According to DFT (PBEsol), W2Mo4AlGa (P-1) (P-1 order) has a volume of 15.0 Å³/atom.